monoclinic ScTaO<sub>4</sub> (P2<sub>1</sub>, monoclinic), +1.5% biaxial strain parallel to (100); DFT (PBEsol); longest distance from Ta to its first shell of neighbours: 2.176 Å; strain normal to the (100) plane: -1.080 %
orthorhombic Ta<sub>2</sub>O<sub>5</sub> (Pmmn, orthorhombic), -1.5% biaxial strain parallel to (100); DFT (PBEsol); longest distance from Ta to its first shell of neighbours: 2.174 Å; strain normal to the (100) plane: 1.058 %
monoclinic Ta<sub>3</sub>Ge<sub>2</sub>Si<sub>4</sub> (C2, monoclinic), -2% [100] uniaxial strain; DFT (PBE); longest distance from Ta to its first shell of neighbours: 3.312 Å; mean transverse strain: 0.364 %
Hf2ZrTaO8 (Pmm2), -1% biaxial strain in the (001) plane; DFT (PBE); longest distance from Ta to its first shell of neighbours: 2.039 Å; strain normal to the (001) plane: 0.501 %
orthorhombic ordered Ta<sub>0.2</sub>Nb<sub>0.8</sub>N (Amm2, orthorhombic); DFT (PBEsol); longest distance from Ta to its first shell of neighbours: 2.212 Å
ScPb2TaO6 (Amm2), -1% uniaxial strain along [001]; DFT (PBEsol); longest distance from Ta to its first shell of neighbours: 1.962 Å; mean transverse strain: 0.222 %
monoclinic AlTaO<sub>4</sub> (C2/m, monoclinic), -1% biaxial strain parallel to (001); DFT (PBEsol); longest distance from Ta to its first shell of neighbours: 2.274 Å; strain normal to the (001) plane: 0.598 %
TaRuSi (Ima2); r2SCAN meta-GGA; longest distance from Ta to its first shell of neighbours: 2.858 Å